Calculated properties

## Cu in Fm-3m, ordered alloy with Ga on 1 of 16 Cu sites, neutral Cu15Ga cell of symmetry Im-3m, in tension along [110], other stresses relaxed
r2SCAN meta-GGA results
E_strain at tensile strain ε = 1%: 0.5 meV atom⁻¹
E_strain at tensile strain ε = 2.5%: 2.9 meV atom⁻¹
E_strain at tensile strain ε = 5%: 9.7 meV atom⁻¹
E_strain at tensile strain ε = 6.2%: 13.9 meV atom⁻¹
E_strain at tensile strain ε = 6.9%: 16.2 meV atom⁻¹
E_strain at tensile strain ε = 7.5%: 18.1 meV atom⁻¹

## PtSi (platinum monosilicide) in Pnma, orthorhombic, MnP structure with b < a < c, sheared on the (010) plane in the [100] direction, remaining stresses relaxed to zero
r2SCAN meta-GGA results
remark: in r2SCAN the structure is unstable, or nearly so, even before it's strained
stored elastic energy under 21% shear deformation: 70.7 meV atom⁻¹
stored elastic energy under 24.5% shear deformation: 89.0 meV atom⁻¹
stored elastic energy under 28% shear deformation: 108.6 meV atom⁻¹
stored elastic energy under 29.8% shear deformation: 118.0 meV atom⁻¹

## BeSe (beryllium selenide) in F-43m, cubic, (111)[-1-12] shear loading, all other σij = 0
r2SCAN meta-GGA results
stored elastic energy under 1.4% shear deformation: 0.5 meV atom⁻¹
stored elastic energy under 3.5% shear deformation: 3.2 meV atom⁻¹
stored elastic energy under 7% shear deformation: 13.2 meV atom⁻¹
stored elastic energy under 10.5% shear deformation: 30.5 meV atom⁻¹
stored elastic energy under 14% shear deformation: 55.4 meV atom⁻¹
stored elastic energy under 17.5% shear deformation: 88.0 meV atom⁻¹

## BeTe (beryllium telluride) in F-43m, cubic, (111)[1-10] shear loading, all other σij = 0
r2SCAN meta-GGA results
stored elastic energy under 38.5% shear deformation: 288.8 meV atom⁻¹
stored elastic energy under 40.2% shear deformation: 307.8 meV atom⁻¹

## WSe₂ (tungsten(IV) selenide) in P6₃/mmc, hexagonal, 2H, tensile loading ∥ [10-10], uniaxial stress state
r²SCAN+rVV10 results
E_strain at tensile strain ε = 1%: 1.2 meV atom⁻¹
E_strain at tensile strain ε = 2.5%: 7.4 meV atom⁻¹
E_strain at tensile strain ε = 5%: 27.9 meV atom⁻¹
E_strain at tensile strain ε = 7.5%: 59.6 meV atom⁻¹
E_strain at tensile strain ε = 10%: 100.6 meV atom⁻¹
E_strain at tensile strain ε = 12.5%: 149.4 meV atom⁻¹

## Nb (niobium metal) in Im-3m, cubic, (112)[11-1] shear loading, all other σij = 0
r2SCAN meta-GGA results
stored elastic energy under 1.4% shear deformation: 0.3 meV atom⁻¹
stored elastic energy under 3.5% shear deformation: 2.0 meV atom⁻¹

## BN in P63/mmc, layered hexagonal structure, in shear on (10-10) along [-12-10], other stresses relaxed
r²SCAN+rVV10 results
stored elastic energy under 1.4% shear deformation: 2.0 meV atom⁻¹

## WC (tungsten monocarbide) in P-6m2, hexagonal, structure type WC, tensile axis ∥ [10-11], other σij = 0
r2SCAN meta-GGA results
E_strain at tensile strain ε = 1%: 2.2 meV atom⁻¹
E_strain at tensile strain ε = 2.5%: 13.2 meV atom⁻¹
E_strain at tensile strain ε = 5%: 50.2 meV atom⁻¹
E_strain at tensile strain ε = 7.5%: 105.5 meV atom⁻¹
E_strain at tensile strain ε = 10%: 173.8 meV atom⁻¹
E_strain at tensile strain ε = 12.5%: 248.1 meV atom⁻¹

## CoSi (cobalt monosilicide) in P2₁3, cubic, B20 structure, (001)[110] slip system sheared, remaining stresses relaxed
r2SCAN meta-GGA results
stored elastic energy under 1.4% shear deformation: 0.8 meV atom⁻¹
stored elastic energy under 3.5% shear deformation: 5.3 meV atom⁻¹
stored elastic energy under 7% shear deformation: 21.4 meV atom⁻¹
stored elastic energy under 10.5% shear deformation: 47.4 meV atom⁻¹
stored elastic energy under 14% shear deformation: 82.4 meV atom⁻¹
stored elastic energy under 17.5% shear deformation: 124.9 meV atom⁻¹

## IrAl₃ in P6₃/mmc, hexagonal, Na₃As structure, sheared on the (01-10) plane in the [2-1-10] direction, all other stresses zero
r2SCAN meta-GGA results
stored elastic energy under 1.4% shear deformation: 0.4 meV atom⁻¹
stored elastic energy under 3.5% shear deformation: 2.4 meV atom⁻¹
stored elastic energy under 7% shear deformation: 11.0 meV atom⁻¹
stored elastic energy under 10.5% shear deformation: 25.8 meV atom⁻¹
stored elastic energy under 14% shear deformation: 46.8 meV atom⁻¹
stored elastic energy under 17.5% shear deformation: 74.9 meV atom⁻¹

## VSi₂ (vanadium disilicide) in P6₂22, hexagonal, C40 phase, pure shear stress on the (11-21) plane in the [-12-1-3] direction
r2SCAN meta-GGA results
stored elastic energy under 1.4% shear deformation: 1.2 meV atom⁻¹
stored elastic energy under 3.5% shear deformation: 7.6 meV atom⁻¹
stored elastic energy under 7% shear deformation: 29.9 meV atom⁻¹
stored elastic energy under 10.5% shear deformation: 66.0 meV atom⁻¹
stored elastic energy under 14% shear deformation: 113.8 meV atom⁻¹
stored elastic energy under 17.5% shear deformation: 170.5 meV atom⁻¹

## ZrC (zirconium monocarbide) in Fm-3m, cubic, under [100] uniaxial tensile stress
r2SCAN meta-GGA results
E_strain at tensile strain ε = 1%: 1.7 meV atom⁻¹
E_strain at tensile strain ε = 2.5%: 10.0 meV atom⁻¹
E_strain at tensile strain ε = 5%: 36.4 meV atom⁻¹
E_strain at tensile strain ε = 7.5%: 74.9 meV atom⁻¹

## NaCl (table salt) in Fm-3m, cubic, under [111] uniaxial tensile stress
r2SCAN meta-GGA results
remark: past the first instability in r2SCAN
E_strain at tensile strain ε = 37.5%: 322.0 meV atom⁻¹
E_strain at tensile strain ε = 40%: 361.1 meV atom⁻¹
E_strain at tensile strain ε = 42.5%: 401.5 meV atom⁻¹
E_strain at tensile strain ε = 45%: 442.9 meV atom⁻¹
E_strain at tensile strain ε = 47.5%: 485.3 meV atom⁻¹
E_strain at tensile strain ε = 50%: 528.4 meV atom⁻¹

## Mo (molybdenum) in Im-3m, cubic, ordered alloy with V on 1 of 16 Mo sites, charge-neutral Mo₁₅V cell with Pm-3m symmetry, uniaxial tensile loading along [100], all other stress components relaxed to zero
r2SCAN meta-GGA results
E_strain at tensile strain ε = 1%: 1.9 meV atom⁻¹
E_strain at tensile strain ε = 2.5%: 11.7 meV atom⁻¹
E_strain at tensile strain ε = 5%: 44.1 meV atom⁻¹
E_strain at tensile strain ε = 7.5%: 94.0 meV atom⁻¹
E_strain at tensile strain ε = 10%: 156.7 meV atom⁻¹
E_strain at tensile strain ε = 12.5%: 226.0 meV atom⁻¹

## Ge (germanium) in P6₃/mmc, hexagonal, hexagonal-diamond structure, in tension along [10-10], other stresses relaxed
r2SCAN meta-GGA results
E_strain at tensile strain ε = 15%: 171.8 meV atom⁻¹
E_strain at tensile strain ε = 17.5%: 219.8 meV atom⁻¹
E_strain at tensile strain ε = 20%: 268.8 meV atom⁻¹
E_strain at tensile strain ε = 22.5%: 317.7 meV atom⁻¹
E_strain at tensile strain ε = 25%: 364.8 meV atom⁻¹